Computed values

Mn4CrNb5 (space group P4/mmm)
functional: r²SCAN+rVV10
cell volume per atom: 14.2 Å3/atom

Sc4AgCu2Ga (space group R-3m)
functional: PET-MAD-S 1.6 (machine-learned potential)
cell volume per atom: 18.1 Å3/atom